First-principles data

hexagonal Ta3C2 (P6_3mc), (10-10) surface plane
functional: r²SCAN
vacuum work function: 4.00 eV

AgAu18Al17S36 (P-3m1)
functional: B3LYP
V/N: 20.6 Å³ per atom

rhombohedral Al4Pd2Li (R-3m)
functional: r²SCAN
formation energy from the elements: -0.67 eV/atom

monoclinic La23PdO48 (Pm)
functional: r²SCAN
ρ_calc: 6.05 g/cc
energy relative to the most stable decomposition products: 32 meV per atom
cohesive energy: 6.21 eV/atom

tetragonal TiCu4S4 (I-42m)
functional: HSE06
formation energy from the elements: -0.76 eV/atom

KAlAs2S5 (P1)
functional: r²SCAN
theoretical smallest direct gap: 2.55 eV

Hf4HgCd2TlN2 (C2/m)
functional: LDA
shear modulus: 66 GPa
E: 169 GPa

LiMgPdSn-type CoFeMnSi
functional: r²SCAN
V/N: 10.8 Å³ per atom

Eu3GaO (P4/mbm)
functional: r²SCAN
formation energy from the elements: -1.45 eV/atom

orthorhombic ZnPd2Sr2 (Immm)
functional: r²SCAN
ρ_calc: 6.27 g/cc
cohesive energy: 3.26 eV/atom
N(E_F): 0.465 per eV per atom

V2Mo2O11 (P21/m)
functional: r2SCAN+rVV10
theoretical band gap E_g: 1.56 eV

tetragonal Ge2VO6 (P4_2/mnm)
functional: r2SCAN+U
ρ_calc: 5.69 g/cc
energy relative to the most stable decomposition products: -5 meV per atom

tetragonal PdLu2 (I4/mmm)
functional: r²SCAN
formation energy from the elements: -0.58 eV/atom

tetragonal CuPt2Ni (P4/mmm)
functional: r²SCAN
V/N: 13.3 Å³ per atom

rhombohedral NaSn6Ge24WTe32 (R3m)
functional: HSE06
theoretical band gap E_g: 0.65 eV

tetragonal TiZr3Ba4O12 (P4/mmm)
functional: HSE06
theoretical band gap E_g: 3.33 eV

monoclinic Sc5Te4Se4 (C2/m), (001) surface plane
functional: r2SCAN+rVV10
surface formation energy: 0.50 J m⁻²

Y5ZrN6 (P63/mmc)
functional: r²SCAN
remark: the magnetic order is undecided
magnetic moment per atom: 0.00 μB per atom

monoclinic B37N35 (Pm)
functional: r2SCANh
V/N: 9.4 Å³ per atom

monoclinic W4V2O17 (C2/m)
functional: r²SCAN
V/N: 15.5 Å³ per atom

rhombohedral TaAgO3 (R-3c)
functional: r2SCAN+rVV10
shear modulus: 79 GPa
E: 210 GPa

Li3Sr2CuSi2O8 (P2)
functional: r²SCAN
theoretical band gap E_g: 2.42 eV

rhombohedral Cs3C8 (R-3m)
functional: r2SCAN+rVV10
V/N: 29.6 Å³ per atom

rhombohedral Sc7CuS6 (R-3)
functional: r²SCAN
V/N: 17.8 Å³ per atom